Q: What does r2SCAN on r2SCAN+rVV10 geometries give for a C atom (bonded to 3 H and N; one of 8 alike) of intact adsorbed Zr(NMe2)4 on uncovered (110) face of tungsten (adsorbed at an areal density of 0.88/nm²) (remark: at best metastable, as a reacted form is lower)?
A: The Bader charge of C (ground state) is 0.27 e, the Bader charge of C (with the core hole, counting its charge) is -0.81 e, the adsorbate's gain of Bader electrons with the core hole (which overstates the charge transfer) is 0.58 and the range of the initial-state C 1s shifts over the like atoms (highest less lowest) is 0.48 eV.

Task: estimate the r²SCAN result for Mn_Mo in Mo (space group Im-3m) (supercell size: 108 sites) (remark: the functionals find different magnetic states; this functional magnetizes the host in some of these cells, perhaps spuriously).
Answer: magnetic moment of Mn 3.44 μB

Task: estimate the r²SCAN result for an O atom (bonded to 2 In and 2 Ga; to 1 In and 2 Ga without the defect; 2.43 Å from the defect) at interstitial H (charge -1; as H on metal; nearest metals Ga at 1.6 Å, Ga at 2.3 Å, Ga at 2.4 Å, Ga at 2.8 Å and Ga at 3.0 Å) in amorphous In-Ga mixed oxide with a molar In-to-Ga ratio of 1:5 (remark: not checked against measurements; a learned potential made the glass; usually not the lowest form at this charge; without the cell's charged background, about 0.2 eV higher per unit of positive charge; with the core hole its sign may differ).
Answer: initial-state O 1s binding-energy shift (relative to its element's mean in the defect-free film) -0.53 eV and initial-state O 1s binding-energy shift (relative to the same atom without the defect) -0.20 eV

Task: estimate the r2SCAN-D4//ωB97X-D3(BJ) result for the gas-phase dissociative electron attachment e⁻ + Ti(OtBu)4 → Ti(OtBu)3 + OtBu⁻ (remark: not checked against measurements).
Answer: thermochemical threshold energy at 0 K 2.56 eV

Task: estimate the rev-vdW-DF2 result for the reaction cyclo[CH(SiI3)CHCHCHCH]* → cyclo[CH(SiI2)CHCHCHCH]* + I* on Si-terminated Mo5Si3(110) (remark: an earlier saddle may be higher).
Answer: I-Si distance in the transition state (breaking bond) 3.25 Å, magnitude of the transition state's imaginary frequency (rigid slab) 13 cm-1, net Bader charge on the adsorbate in the transition state -1.51 e and zero-point correction to the forward barrier -0.03 eV

Q: What does HISS give for a regular N atom (as a self-trapping site) near the interface of SiO2 on Si3N4 (3.1 Å into the amorphous Si3N4 from interface 1, at a site bonded to 3 Si) (remark: one site in one model; shallow levels aren't counted)?
A: The stable charge with the Fermi level at the VBM of amorphous Si3N4 is 0.00 e and the stable charge with the Fermi level at the CBM of amorphous Si3N4 is -2 e.

Q: What does DD-RSH-CAM give for Si_i in tetragonal OSn?
A: The distance from the Si atom to its nearest neighbour, O (charge +2) is 1.73 Å.

Q: What does ωB97M-V/SMD//B3LYP-D4 give for the second transition state in the aqueous cleavage of the Si-N bond of Si(SiH3)2(NH2)-NHSiH3 (a cluster model of silicon-rich nitride) by HF with H3O⁺ (3 further explicit waters, etchant at 1 mol/L, its parts already together, associative path; at this point: H transfer)?
A: The Si-N Wiberg bond order (bond to the leaving group) is 0.69, the intrinsic atomic orbital charge on the central Si is 0.94 e and the intrinsic atomic orbital charge on the leaving N is -1.03 e.

Task: estimate the r2SCAN+rVV10//rev-vdW-DF2 result for the dissociation of surface-bound SiHOC(CH3)(CHC(CH3)(O)) into surface-bound acetylacetonate (acac) and SiH on Sc/Si-terminated ScSi(010) (axes c < a < b) (acac: acetylacetonate) (remark: not checked against measurements).
Answer: reaction energy (each species adsorbed separately) -0.74 eV

Task: estimate the PBEsol on HSE06 geometries result for C on O's site with added H (charge +7; 2.8 Å into the amorphous InGaZn4O7 from the interface; nearest its centre are O at 0.9 Å, C at 1.3 Å and H at 1.3 Å) in a stack of all-amorphous Al2O3-on-InGaZn4O7 stack (remark: atoms' shifts narrowly missed their lab check; one small model of the interface; includes a wider rearrangement of the stack; an unsure alignment; atoms move off their sites).
Answer: initial-state O 1s binding-energy shift caused by the defect (one atom 0.9 Å from the defect's centre) 2.51 eV, initial-state O 1s binding-energy shift caused by the defect (one atom 1.7 Å from the defect's centre) 2.07 eV, initial-state O 1s binding-energy shift caused by the defect (one atom 2.0 Å from the defect's centre) 2.32 eV, initial-state Zn 2p binding-energy shift caused by the defect (one atom 2.3 Å from the defect's centre) 1.21 eV, initial-state Zn 2p binding-energy shift caused by the defect (one atom 2.4 Å from the defect's centre) 1.04 eV and initial-state O 1s binding-energy shift caused by the defect (one atom 2.5 Å from the defect's centre) 2.27 eV

Q: What does RPBE//r2SCAN+rVV10 give for the reaction GeH3SiH3(g) → GeH2SiH3* + H* (dissociative adsorption) at neighbouring atoms of two dimers in one row (bare Ge and bare Ge) on bare Ge(001)-2×1 surface (A = 2.56 nm² per surface cell) (remark: not checked against measurements)?
A: The adsorption energy before reaction (negative if bound) is 0.19 eV and the reaction energy (from the separated reactants to the product) is -0.67 eV.

Task: estimate the LAK with a full core hole on r2SCAN geometries result for an O atom (neighbours Ga at 1.81 Å (which has 4 O), Zn at 1.95 Å (5 O), In at 2.14 Å (5 O)) in amorphous InGaZnO4 cooled from the melt at 270 K/ps (quenched, defect-free, sample ID 6, 1 eV broadening applied, energy calibrant: measured ZnO peak) (remark: such values missed their lab check; a learned potential made the glass).
Answer: onset of the O K-edge absorption (where the cross-section reaches 0.25 Mb) 531.75 eV, centroid of the O K-edge absorption (over 528 to 548 eV) 538.62 eV, peak energy of the O K-edge absorption (1st of 2 peaks) 533.6 eV and peak energy of the O K-edge absorption (2nd of 2 peaks) 538.7 eV

Q: What does r²SCAN give for the (42-61) twin–matrix interface in TaN (structure type WC) (remark: not checked against measurements)?
A: The grain boundary energy is 2.991 J/m² and the excess volume per area is 0.43 Å.

Task: estimate the HSE06 result for interstitial H near the interface of SiO2 on 4H-SiC(11-20) (6.8 Å into the 4H-SiC from interface 1, bonded to 1 C + 1 Si at charge +1, bonded to 4 Si at charge -1, Fermi level at the VBM of 4H-SiC, against H2 molecules) (remark: one site in one model; not checked against measurements).
Answer: formation energy (charge +1) 0.59 eV and formation energy (charge 0) 2.99 eV

Q: What does binary-encounter-Bethe (BEB) theory on Hartree-Fock orbitals with an ωB97M-V threshold give for gaseous FeCl2(CO)3 (name: tricarbonyldichloroiron) (remark: not checked against measurements; a ground state's spin is unsure)?
A: The total electron-impact ionization cross section at 10 eV is 0.0176 Å² and the total electron-impact ionization cross section at 12 eV is 0.215 Å².

Q: What does r²SCAN give for a vanadium-on-Ga substitution in cubic GaSb (charge-state-specific ground-state geometry) (remark: not checked against measurements)?
A: The lowest principal value of the elastic dipole (positive if it expands the crystal) (charge -1, Fermi level at the valence band top) is 0.0 eV, the middle principal value of the elastic dipole (positive if it expands the crystal) (charge -1, Fermi level at the valence band top) is 0.0 eV and the highest principal value of the elastic dipole (positive if it expands the crystal) (charge -1, Fermi level at the valence band top) is 3.9 eV.